Simulation summary

formula & space group & case & functional & remark & result \\
\hline
a-Si$_{3}$N$_{4}$ & - & one Ne atom, guest in the most stable position of one cell, its centre 2.69 Å from the nearest atom of the empty glass, nearest guest–host pair Ne–N at 2.72 Å & r2SCAN+rVV10 & not checked against measurements; a learned potential made the glass & solution energy (from the free gas, negative if bound) 0.07 eV; zero-point correction to the solution energy 0.03 eV \\
cubic scandium trialuminide & Pm$\bar{3}$m & Mn$_\text{Sc}$ & optB86b-vdW on r2SCAN geometries & not checked against measurements & solution energy (against bulk Mn and bulk Sc) 2.09 eV \\
Sn interstitial in hydrogenated amorphous silicon carbonitride (a-SiCN:H, 39 at.% H) & - & charge state q = 0, lowest-energy site per supercell, averaged over supercells & r²SCAN & not checked against measurements; the glass is a bond-switching model & solution energy (against bulk Sn) 1.25 eV; solution energy (against a free Sn atom) -1.88 eV \\
single interstitial Ru atom in a-HfAl$_{2}$O$_{5}$ & - & defect charge +4, E$_{F}$ at mid-gap, mean over cells (lowest-energy site in each) & r2SCAN+rVV10 on r2SCAN geometries & not checked against measurements; a learned potential made the glass; the glass settled further in some cells & solution energy (against bulk Ru) 5.17 eV; solution energy (against a free Ru atom) -1.50 eV \\
cubic ruthenium monoaluminide & Pm$\bar{3}$m & P at a vacancy trap on the Ru sublattice, P coordinated by 7 Ru and 4 Al, one Al displaced from its site onto the Ru sublattice, vacancy formation energy included, P from PH$_{3}$ with H$_{2}$ as by-product, removed Ru referenced to elemental Ru & PBEsol on rescaled r2SCAN geometries & not checked against measurements & solution energy (without zero-point energy) -0.40 eV; solution energy (with zero-point energy from r2SCAN) -0.59 eV \\
cubic titanium(IV) carbide & Fm$\bar{3}$m & Ni$_\text{Ti}$, chemical potentials bounded by the elemental phases or spontaneous vacancy formation, competing compounds not considered & RPBE on r2SCAN geometries & not checked against measurements & solution energy (Ti-rich, Ni from bulk Ni) 3.35 eV; solution energy (C-rich, Ni from bulk Ni) 2.85 eV \\
TiSi2 & Fddd & Au on Ti's site, rich limits set by the pure elements or spontaneous vacancies, ignoring other compounds & PBEsol on r2SCAN geometries & not checked against measurements & solution energy (Ti-rich, Au from bulk Au) 2.94 eV; solution energy (Si-rich, Au from bulk Au) 0.93 eV \\
tetragonal dimolybdenum nitride & I4$_{1}$/amd & Ni$_\text{i}$ & optB86b-vdW on r2SCAN geometries & not checked against measurements; the host's order may not be its lowest; the perfect host can distort, which makes this less sure; a lower, rearranged form of the interstitial may be missing & solution energy (against bulk Ni) 2.12 eV \\
TiN & Fm-3m & Cu on Ti's site, rich limits set by the pure elements or spontaneous vacancies, ignoring other compounds & RPBE on r2SCAN geometries & not checked against measurements & solution energy (Ti-rich, Cu from bulk Cu) 3.44 eV; solution energy (N-rich, Cu from bulk Cu) 1.67 eV \\
amorphous SiO2 & - & one He atom, at one cell's lowest site, centred 3.07 Å from the nearest atom of the undisturbed glass, closest contact He to O 3.07 Å & r2SCAN+rVV10 & not checked against measurements; a learned potential made the glass & solution energy (from the free gas, negative if bound) -0.04 eV; zero-point correction to the solution energy 0.01 eV \\
Ti2CN & I41/amd & Ru on Ti's site, an ordered alloy & optB86b-vdW on r2SCAN geometries & not checked against measurements & solution energy (against bulk Ru and bulk Ti) 4.10 eV \\
cubic copper & Fm$\bar{3}$m & vacancy-trapped fluorine, F coordination: 12 Cu, incl. E$_{f}$(vacancy), F source: F$_{2}$ gas & r²SCAN & not checked against measurements; it has a very soft mode at the vacancy, so its vibrations are rough & solution energy (with zero-point energy) -0.75 eV \\
cubic tantalum(IV) carbide & Fm$\bar{3}$m & Mo$_\text{Ta}$ & r²SCAN & not checked against measurements & solution energy (against bulk Mo and bulk Ta) 1.61 eV \\
hexagonal molybdenum monocarbide & P$\bar{6}$m2 & H$_\text{i}$, most favorable position, H surrounded by 3 Mo and 6 C atoms, with respect to H in gaseous H$_{2}$ & PBEsol on rescaled r2SCAN geometries & not checked against measurements & solution energy (without zero-point energy) 0.47 eV; solution energy (with zero-point energy from r2SCAN) 0.61 eV \\
extra Pb atom in FSG dielectric (SiOF) (7% F) & - & defect charge +2, E$_{F}$ at mid-gap, mean over cells (lowest-energy site in each) & r²SCAN & not checked against measurements; the glass is a bond-switching model & solution energy (against bulk Pb) 2.40 eV; solution energy (against a free Pb atom) -0.42 eV \\
cubic iridium & Fm$\bar{3}$m & vacancy-trapped bromine, Br coordination: 12 Ir, incl. E$_{f}$(vacancy), Br source: Br$_{2}$ gas & r²SCAN & not checked against measurements & solution energy (without zero-point energy) 4.85 eV; solution energy (with zero-point energy) 4.85 eV \\
cubic zirconium(IV) carbide & Fm$\bar{3}$m & Cu$_\text{C}$, chemical potentials bounded by the elemental phases or spontaneous vacancy formation, competing compounds not considered & RPBE on r2SCAN geometries & not checked against measurements & solution energy (Zr-rich, Cu from bulk Cu) 1.95 eV; solution energy (C-rich, Cu from bulk Cu) 2.82 eV \\
single interstitial Ge atom in a-WN & - & starting positions at the largest voids, after relaxation, mean over sites & RPBE on r2SCAN geometries & not checked against measurements; a learned potential made the glass & solution energy (against bulk Ge) 1.41 eV \\
single interstitial Na atom in a-MgSiO$_{3}$ & - & defect charge +1, E$_{F}$ at mid-gap, mean over cells (lowest-energy site in each) & PBEsol on r2SCAN geometries & not checked against measurements; a learned potential made the glass; the glass settled further in some cells & solution energy (against bulk Na) -2.21 eV; solution energy (against a free Na atom) -3.37 eV \\
single interstitial Ru atom in a-W$_{36}$Si$_{14}$N$_{50}$ & - & starting positions at the largest voids, after relaxation, mean over sites & r²SCAN & not checked against measurements; a learned potential made the glass; the glass settled further at some sites & solution energy (against bulk Ru) 0.86 eV \\
single interstitial Cu atom in a-Zr$_{2}$Al$_{2}$O$_{7}$ & - & defect charge +1, E$_{F}$ at mid-gap, mean over cells (lowest-energy site in each) & HSE06 on r2SCAN geometries & not checked against measurements; a learned potential made the glass; the glass settled further in some cells & solution energy (against a free Cu atom) -2.36 eV \\
an extra Cu atom in amorphous Si2N2O & - & charge 0, mean over cells' lowest sites & r2SCAN+rVV10 on r2SCAN geometries & not checked against measurements; a learned potential made the glass; charge or spin leaves the guest in some cells; an electronic state is unsure; the guest binds to a flaw of the glass in some cells & solution energy (against bulk Cu) 1.95 eV; solution energy (against a free Cu atom) -2.18 eV \\
tetragonal titanium monoaluminide & P4/mmm & F$_\text{i}$, lowest-energy site, F coordinated by 1 Al and 4 Ti, F from HF with H$_{2}$ as by-product & r2SCAN+rVV10 on rescaled r2SCAN geometries & not checked against measurements; run without spin, though r2SCAN would give the crystal moments & solution energy (without zero-point energy) 0.67 eV; solution energy (with zero-point energy from r2SCAN) 0.62 eV \\
Si$_{32}$P$_{4}$O$_{74}$ supercell representing PSG with Si/P = 8 & - & one Xe atom, guest in the most stable position of one cell, its centre 3.23 Å from the nearest atom of the empty glass, nearest guest–host pair Xe–O at 3.30 Å & rev-vdW-DF2 on r2SCAN+rVV10 geometries & not checked against measurements; the glass is a bond-switching model & solution energy (from the free gas, negative if bound) -0.25 eV \\